First-principles data

PBEsol predicts that a Ge-on-Bi substitution (Ge_Bi) (site 1 of 2) in Bi3La4Te (space group I4/mmm) (substituted fraction x = 1/12) has an electronic density of states near the Fermi level (within about 0.4 eV) of 0.315 states/eV per atom. LDA gives Ir2BaB2 (space group I4/mmm) an electronic density of states near the Fermi level (within about 0.4 eV) of 0.281 states/eV per atom. PET-OMat-S (machine-learned potential) predicts that a Zr-on-Ca substitution (Zr_Ca) in InZnCaBa (space group F-43m) (substituted fraction x = 1/8) has a substitution energy E_sub of 1.26 eV. LDA predicts that a S-on-N substitution (S_N) (site 4 of 5) in Ga3In3N5As (space group Cm) (substituted fraction x = 1/15) (remark: doubtful: it includes the strain energy of another functional's geometry) has a substitution energy E_sub of -0.74 eV. HSE06 gives a Bi-on-Zr substitution (Bi_Zr) (13-fold site) in ZnZr6N (space group P-1) (substituted fraction x = 1/18) an electronic density of states near the Fermi level (within about 0.4 eV) of 0.545 states/eV per atom. LDA predicts that a Sb-on-Te substitution (Sb_Te) (site 5 of 5) in ordered ZnSe0.375Te0.625 (space group P3m1) (substituted fraction x = 1/15) has a computed HOMO-LUMO energy gap ΔE_HL of 0.000 eV. rVV10 gives a sheet of Sn4ZrS2Se8 (space group Cm) (layer number N = 1) a formation enthalpy of -0.41 eV/atom. r2SCAN+rVV10 predicts that a neutral Te-site vacancy (V_Te) in CoTeBr (space group Cm) (36-atom simulation cell) (remark: doubtful) has a net magnetic moment of the simulation cell (spin only) of 4 Bohr magnetons and a largest on-site spin moment of 1.692 Bohr magnetons. r²SCAN gives the (100) NiMoSrP2 surface (space group I-4m2) (film 3.9 angstroms in thickness) a magnetic moment of 0.40 μB/atom. PBEsol+D3 predicts that the (001) surface of Ag2S (space group P212121) (3.5 Å film) (remark: doubtful: it includes the strain energy of another functional's geometry) has a specific surface energy of 0.91 J/m². r2SCAN+rVV10 gives the (001) Mn4Cr3 surface (space group I4/mmm) (film 9.7 angstroms in thickness) a specific surface energy of 3.95 J/m². PBEsol gives the (100) In2PtRhBa surface (space group P4/nmm) (film 7.0 angstroms in thickness) a specific surface energy of 0.94 J/m². r2SCAN+D3(BJ) predicts that a sheet of Ge3AsP2 (space group C2/m) (layer number N = 1) has a conduction band minimum below the vacuum level of 3.82 eV. PET-OMAD-S (machine-learned potential) gives ZnYMgCa (space group P4mm) a bulk elastic modulus of 38 GPa. r²SCAN predicts that the (10-11) Eu2O2S surface (space group P-3m1) (film 11.9 angstroms in thickness) has a computed energy band gap of 0.00 eV. r2SCAN+D3(BJ) predicts that an As-on-Te substitution (As_Te) (site 5 of 5) in ordered Bi2S0.5Te2.5 (space group P1) (substituted fraction x = 1/15) has a substitution energy E_sub of 1.16 eV.